{"compound": "FeNiPd6", "space_group": "P4/mmm", "method": "r2SCAN", "ρ_calc [g/cc]": 11}